Calculated properties

We ran DFT-r2SCAN on ordered ZnSe0.75S0.25 (space group R3m, #160) and found that its mean Bader charge (Zn) is 0.87 e, its mean Bader charge (Se) is -0.83 e and its mean Bader charge (S) is -0.96 e.
We ran r2SCAN+rVV10 on C8H10F3N3O4 (space group P1, #1) and found that its mean Bader charge (C) is 0.97 e, its mean Bader charge (H) is 0.33 e, its mean Bader charge (O) is -1.27 e, its mean Bader charge (N) is -1.31 e and its mean Bader charge (F) is -0.68 e.
When Zr7Bi4 (space group C2/m, #12) is calculated with DFT-r2SCAN, the mean Bader charge (Zr) is 0.90 e and the mean Bader charge (Bi) is -1.58 e.
When CaReO4 (space group Pbcn, #60) is calculated with DFT-r2SCAN, the mean Bader charge (Ca) is 1.66 e, the mean Bader charge (Re) is 2.78 e and the mean Bader charge (O) is -1.11 e.